DFT results

* La2Zn3 (Fdd2): r2SCAN EFG tensor eigenvalue Vzz for La 9.49 ×10²¹ V/m², asymmetry parameter of the electric field gradient at La 0.49, size of the La NMR quadrupolar coupling CQ 47.3 MHz, highest nuclear quadrupole resonance frequency of lanthanum 9.88 MHz
* Al2Cu5Fe (P4/mmm, No. 123): r2SCAN Drude plasma frequency 6.59 eV, √⟨v_F²⟩ 7.75 ×10⁵ m/s, ρ0λ product 10.3 ×10⁻¹⁶ Ω m², ωp,min 6.10 eV, largest principal plasma frequency 6.82 eV, resistivity–mean free path product along the best axis 9.16 ×10⁻¹⁶ Ω m²
* Co2FeGaN (P4/mmm, No. 123): r2SCAN Fe-3d N(EF) per eV per Fe atom 0.40, Co-3d N(EF) per eV per Co atom 0.58, Ga-4s N(EF) per eV per Ga atom 0.037, Ga-4p N(EF) per eV per Ga atom 0.096, N-2p N(EF) per eV per N atom 0.15
* Li2SiTe3 (Cmc2_1, No. 36): HSE06 calculated lowest direct bandgap 2.29 eV, calculated band gap including spin-orbit coupling 1.79 eV, calculated direct band gap with SOC 2.12 eV
* Rb3Y2ScSe6 (C2/m): r2SCAN+rVV10 shifted to the HSE06 gap refractive index extrapolated to infinite wavelength 2.29, high-frequency dielectric constant ε∞ 5.25, real part of the complex refractive index at 589 nm 2.45, static electronic birefringence 0.112, refractive-index anisotropy at 589 nm 0.161, Abbe number (νd) 10
* Hf4MgS8 (C2/m, No. 12): r2SCAN Hf-5d N(EF) per eV per Hf atom 0.79, S-3p N(EF) per eV per S atom 0.098
* Cs2I5OPa (I4mm, No. 107): r2SCAN+rVV10 shifted to the HSE06 gap refractive index extrapolated to infinite wavelength 1.91, high-frequency dielectric constant ε∞ 3.63, real part of the complex refractive index at 589 nm 1.97, static electronic birefringence 0.012, refractive-index anisotropy at 589 nm 0.017, Abbe number (νd) 17
* CuIrZn3 (C2/m, No. 12): r2SCAN Drude plasma frequency 4.88 eV, √⟨v_F²⟩ 7.42 ×10⁵ m/s, ρ0λ product 16.6 ×10⁻¹⁶ Ω m², ωp,min 4.11 eV, largest principal plasma frequency 5.48 eV, resistivity–mean free path product along the best axis 13.1 ×10⁻¹⁶ Ω m²
* CaMg30NbO32 (P4/mmm): r2SCAN net spin moment 0.00 μB/atom
* Cd6O8Ti (Fm-3m, No. 225): r2SCAN shifted to the HSE06 gap direct optical absorption coefficient α at λ = 589 nm 0.0078 per μm, ideal solar cell efficiency for a 0.5 μm thick absorber with direct absorption only 6.0 %
* AgAl2O2(AsO4) (C2/c): r2SCAN density 4.39 g/cm³
* IrMg8Sn2 (Immm, No. 71): r2SCAN shortest Mg–Ir bond length 2.61 Å, distance between nearest magnesium atoms 2.94 Å, shortest Mg–Sn bond length 2.96 Å
* LaPdPtAl (P-6m2): r2SCAN Im ε_inter at ħω = 3 eV 13, Im ε_inter at ħω = 5 eV 6.7
* HfPtCuAl (F-43m): r2SCAN rigidity modulus 34.7 GPa, elastic modulus 97.8 GPa, ν 0.41, density 12.3 g/cm³, modulus of hydrostatic compression 176 GPa, universal anisotropy index A^U 1.4
* GaIrTaTc (F-43m, No. 216): r2SCAN shortest Ta–Ir bond length 2.69 Å, shortest Ta–Tc bond length 2.69 Å, shortest Tc–Ga bond length 2.69 Å
* Mg2TaPd9 (P4/mmm): r2SCAN rigidity modulus 61.9 GPa, elastic modulus 165 GPa, ν 0.33, density 10.8 g/cm³, modulus of hydrostatic compression 160 GPa, universal anisotropy index A^U 1.2